| Crystal | Space group | Case | Theory | Remark | Magnetic moment [μB per atom] |
|---|---|---|---|---|---|
| Cr1 Ge2 Mo1 Te6 | - | sheet | GGA-PBEsol | - | 0.58 |
| O8 Ti3 W1 | C2/m, no. 12 | (001) in-plane biaxial strain of +2% | TPSS | doubtful: the result may owe much to the strain of another method's geometry | 0.15 |
| Ag1 Ga3 Sm1 | I-4m2, no. 119 | keeping the SmCuGa3 lattice | GGA-PBE | - | 1.16 |
| Ba1 O6 Ti3 | P4/mmm, no. 123 | under 6 GPa pressure | GGA-PBE | - | 0.17 |
| Ga4 Mn1 | Im-3m, no. 229 | (001) in-plane biaxial strain of +2.4% | GGA-PBEsol | - | 0.00 |
| huntite-type LaFe3B4O12 | - | (0001) in-plane biaxial strain of +1.5% | PBEsol+U | not the ground state | 0.75 |
| Fe2 Th1 | Fd-3m, no. 227 | AFM, alternating (001) planes | r²SCAN | - | 0.00 |
| Ba2MnNiO6 | P4/mmm | +1% uniaxial strain along [110], other dimensions held | GGA-PBEsol | - | 0.42 |
| Ag2 Co1 Cu2 | R3m, no. 160 | (0001) in-plane biaxial strain of +0.5% | GGA-PBEsol | - | 0.32 |
| cobalt fluoride | P4_2/mnm, no. 136 | (001) in-plane biaxial strain of -2.4% | PBE+U | - | 0.00 |
| S1 Te2 V2 | P-6m2, no. 187 | AFM, alternating (11-20) planes | GGA-PBEsol | - | 0.00 |
| VSn2 | P6222 | - | optB86b-vdW | - | 0.16 |